| formula | symmetry | case | measured | functional | remark | result |
|---|---|---|---|---|---|---|
| LiCa4GaAs4 | Cm | (010) surface, 8.5 Å film | - | PBE | - | electron affinity 3.35 eV |
| MgZnSn2O6 | #146 | neutral Sn vacancy (VSn) (site 1 of 2), 40-atom cell, from the pure elements | - | MACE-MPA-0+D3(BJ) (machine-learned potential) | - | formation energy 9.86 eV |
| EuPd2Si2 | #139 | - | - | PBEsol | - | largest spin moment on one atom 6.415 μB |
| zinc-blende SiGe | - | - | Si0.5Ge0.5 (alloy, amorphous): optical gap 1.43 eV (film, hydrogenated a-Si,Ge:H, about 50 at.% Ge, magnetron sputtered, Tauc plot) | HSEsol | - | calculated widest gap near the Fermi level 1.111 eV; calculated gap between filled and empty levels 1.111 eV |
| SnSi5C3Ge3 | Cm | P substituting for Ge (site 2 of 3), 16.7% P | - | PBE+D3 | - | density of states within about 0.4 eV of the Fermi level 0.164 states/eV per atom |
| FeB-type TiSi | #62 | neutral C interstitial defect (C_i), 32-atom cell | - | PBEsol | - | density of states within about 0.4 eV of the Fermi level 0.437 states/eV per atom |
| Bi2O2Se(101) | #139 | 11.1 Å film | - | HSE06@PBE | - | calculated band gap 2.13 eV |
| Ge2STe | Cm | neutral Te vacancy (site 2 of 2), 32-atom cell, from the pure elements | - | PBE | doubtful: it includes the strain energy of another functional's geometry | formation energy 1.19 eV |
| BaCdPF | #129 | neutral Ba vacancy (VBa), 32-atom cell, from the pure elements | - | PBEsol | doubtful | formation energy 5.62 eV |
| Ba3Al3SiGe2 | R32 | - | - | MACE-MPA-0 (machine-learned potential) | - | formation energy -0.45 eV/atom |
| BiSeCl | Pnma | (001) surface, 11.2 Å film | - | AM05 | doubtful: it includes the strain energy of another functional's geometry | surface energy 0.09 J/m2 |
| Hf3S4Se2 | #156 | neutral Se vacancy (VSe) (site 1 of 2), 36-atom cell, from the pure elements | - | SCAN | doubtful: it includes the strain energy of another functional's geometry | formation energy 3.77 eV |